Simulation summary

DFT-HSE06 gives trigonal WMoSe3Te (P3m1) a computed width of the largest electronic gap close to EF of 1.123 eV and a computed E_LUMO − E_HOMO of 1.123 eV.